OH-terminated amorphous SiO₂ (4.1 OH nm⁻²), reaction [C2HN3]H* + RuO4 → [C2HN3]ORuO2(OH)* at a full inhibitor layer of 1,2,4-triazole (bound by triazole + OH* → C2H2N3* + H2O; 3.4 per nm²), less one molecule per cell,, A = 1.45 nm² per cell | rev-vdW-DF2//r2SCAN+rVV10 (remark: not checked against measurements; from a constrained structure, not a true saddle; one patch of a glass that a learned potential made; the slab has a lower form) | ΔETS (vs. separated reactants): 0.62 eV | transition-state energy relative to the adsorbed state: 1.02 eV
clean (0001) facet of Ru, reaction RuCp2 → C10H9Ru* + H* (by C-H scission; RuCp2 = bis(cyclopentadienyl)ruthenium) at a full inhibitor layer of trimethoxy(propyl)silane (bound by Si(nPr)(OMe)3 → SiC6H15O3* + ½ H2; 1.9 per nm²), A = 1.57 nm² per cell | optB88-vdW//r2SCAN+rVV10 (remark: not checked against measurements; the inhibitors move aside, over an unknown barrier) | ΔETS (vs. separated reactants): 0.47 eV | transition-state energy relative to the adsorbed state: 1.33 eV | inhibitor-induced shift in transition-state energy (inhibited minus uninhibited surface, each at its best site): 2.03 eV | ΔEr for forming the adsorbed products from the non-interacting reactants: -0.13 eV